Computed values

We ran PBEsol on Pb2Zn2Se2TeS (P3m1) and found that its average volume per atom is 29.4 Å3/atom.